crystal; space group; method; bulk elastic modulus [GPa]
TmFe6Sn6; P6/mmm; r²SCAN; 105
AuZnAl; Fddd; r²SCAN; 105
Mg3Se2S; P-3m1; r2SCAN+rVV10; 72
Mg5Au2; P6_3/mmc; r²SCAN; 64